With DFT-HSE06, we obtain for Ge substituting for Bi in K2AgBi (Cmcm) (12.5% Ge) (remark: doubtful) a calculated widest gap near the Fermi level of 0.788 eV.

Calculations on a cadmium dopant on an aluminum site (Cd_Al) in hexagonal ordered InGa₀.₅Al₀.₅O₃ (P6̄m2, hexagonal) (1 in 4) with DFT-PBEsol yield a calculated widest gap near the Fermi level of 1.349 eV and a calculated gap between filled and empty levels of 0.000 eV.

With DFT-PBE, we obtain for trigonal C₅Si (P3m1, trigonal) (under +0.75% of biaxial strain in the (0001) plane ({111} on the underlying cubic axes)) a calculated widest gap near the Fermi level of 1.337 eV and a calculated gap between filled and empty levels of 1.337 eV.

Calculations on a neutral aluminum monovacancy (V_Al) (site 4 of 4) in monoclinic ordered Ga₀.₅Al₀.₅P₀.₃₇₅As₀.₆₂₅ (Pm, monoclinic) (32-atom cell) with DFT (LDA) (remark: doubtful: the moment doesn't fit the electron count, so bands are partly filled on this k-mesh) yield a calculated widest gap near the Fermi level of 0.866 eV and a calculated gap between filled and empty levels of 0.000 eV.

Calculations on hexagonal ordered Cd₀.₅Zn₀.₅S (P6₃mc, hexagonal) with HSEsol yield a calculated widest gap near the Fermi level of 2.288 eV and a calculated gap between filled and empty levels of 2.288 eV.

With HSE06@PBE, we obtain for a neutral sulfur monovacancy (V_S) in a sheet of ordered GeS₀.₅Se₀.₅ (36-atom cell) a calculated widest gap near the Fermi level of 1.022 eV and a calculated gap between filled and empty levels of 1.022 eV.

With DFT-PBE, we obtain for a copper dopant on a zinc site (Cu_Zn) in hexagonal ordered Mg₀.₅Zn₀.₅Se (P6₃mc, hexagonal) (25% Cu) a calculated widest gap near the Fermi level of 0.680 eV and a calculated gap between filled and empty levels of 0.000 eV.

Calculations on SiGe2N4 (I-42d) with HSE06@PBE yield a calculated widest gap near the Fermi level of 4.143 eV and a calculated gap between filled and empty levels of 4.143 eV.

With DFT-PBEsol, we obtain for a germanium dopant on a carbon site (Ge_C) in wurtzite carborundum (1 in 18) a calculated widest gap near the Fermi level of 1.510 eV and a calculated gap between filled and empty levels of 1.510 eV. As measured, undoped SiC (2H, P63mc) has a band gap of 3.2 eV.

Calculations on a neutral Hg-on-Cd antisite (site 3 of 3) in Cd3HgS4 (P3m1) (32-atom cell) with HSE06@PBE yield a calculated widest gap near the Fermi level of 1.440 eV and a calculated gap between filled and empty levels of 1.440 eV.

Calculations on wurtzite aluminium nitride (P6₃mc, hexagonal) (under +1% of biaxial strain in the (0001) plane) with r²SCANh yield a calculated widest gap near the Fermi level of 5.421 eV and a calculated gap between filled and empty levels of 5.421 eV. Measurements on unstrained AlN (2H, P63mc) find a band gap of 6.2 eV (direct).

Calculations on orthorhombic indium(I) tetrafluoroborate (Pnma, orthorhombic) with DFT-PBE yield a calculated widest gap near the Fermi level of 4.553 eV and a calculated gap between filled and empty levels of 4.553 eV.

Calculations on a neutral Te vacancy (site 3 of 4) in BiSbSeTe2 (P1) (30-atom cell) with DFT-HSE06 yield a calculated widest gap near the Fermi level of 0.497 eV and a calculated gap between filled and empty levels of 0.497 eV.

Calculations on tetragonal ordered BaHf₀.₅Zr₀.₅O₃ (P4/mmm, tetragonal) with DFT-PBE yield a calculated widest gap near the Fermi level of 3.325 eV and a calculated gap between filled and empty levels of 3.325 eV.

With DFT-PBE, we obtain for a neutral calcium monovacancy (V_Ca) in rhombohedral ordered Sr₀.₅Ca₀.₅Br₂ (R3̄m, rhombohedral) (24-atom cell) a calculated widest gap near the Fermi level of 3.996 eV and a calculated gap between filled and empty levels of 0.000 eV.

With DFT (LDA), we obtain for a magnesium dopant on a zinc site (Mg_Zn) (site 2 of 2) in trigonal Zn₂Cd₄SSe₅ (P3m1, trigonal) (1 in 6) a calculated widest gap near the Fermi level of 0.649 eV and a calculated gap between filled and empty levels of 0.649 eV.

With DFT (LDA), we obtain for an arsenic dopant on a phosphorus site (As_P) (next to 4 Ga) in monoclinic AlGa₂B₂P₅ (Cm, monoclinic) (1 in 15) a calculated widest gap near the Fermi level of 0.527 eV and a calculated gap between filled and empty levels of 0.527 eV.

Calculations on rhombohedral ordered AlP₀.₂As₀.₈ (R3m, rhombohedral) with DFT (LDA) yield a calculated widest gap near the Fermi level of 1.287 eV and a calculated gap between filled and empty levels of 1.287 eV.

With HSE06@PBE, we obtain for a neutral Al-on-In antisite in InAlO3 (C2/m) (30-atom cell) a calculated widest gap near the Fermi level of 3.933 eV and a calculated gap between filled and empty levels of 3.933 eV.

Calculations on Se substituting for Cl (2-fold site) in HfCl4 (P-1) (1 in 24) with HSE06@PBE yield a calculated widest gap near the Fermi level of 2.482 eV, a calculated gap between filled and empty levels of 1.940 eV, a net spin moment of the cell of 1 μB and a largest spin moment on one atom of 0.352 μB.

With HSE06@PBE, we obtain for a neutral gallium-on-indium antisite (Ga_In) (site 2 of 4) in a sheet of Ga₂In₄Se₅S (36-atom cell) a calculated widest gap near the Fermi level of 2.473 eV and a calculated gap between filled and empty levels of 2.473 eV.

Calculations on a neutral tin monovacancy (V_Sn) (site 2 of 2) in orthorhombic Sn₂HfGeO₈ (Cmm2, orthorhombic) (24-atom cell) with DFT (LDA) yield a calculated widest gap near the Fermi level of 2.359 eV and a calculated gap between filled and empty levels of 0.000 eV.

With DFT-PBEsol, we obtain for a neutral La vacancy in rhombohedral LaGaO3 (R-3c) (30-atom cell) a calculated widest gap near the Fermi level of 3.288 eV and a calculated gap between filled and empty levels of 0.000 eV. As measured, undoped LaGaO3 (orthorhombic perovskite, Pnma) has a band gap of 4.4 eV.

Calculations on a neutral aluminum-on-gallium antisite (Al_Ga) in trigonal ordered Al₀.₅Ga₀.₅N (P3m1, trigonal) (36-atom cell) with DFT-PBE yield a calculated widest gap near the Fermi level of 3.255 eV and a calculated gap between filled and empty levels of 3.255 eV.